DFT results

Calculations on N on O's site in rutile SnO2 (space group P42/mnm) (charge +2, spin 1/2, about C1 symmetry, nucleus: Sn with 6 O at 1.99 to 2.29 Å, 3.3 Å from the atom with the most spin) with r2SCAN on HSE06 geometries (remark: this charge is never the stable one; the isotropic part lacks core polarization) yield an isotropic ¹¹⁹Sn hyperfine coupling a of -103 MHz and an axial ¹¹⁹Sn hyperfine coupling b (A∥ = a + 2b) of -11.6 MHz.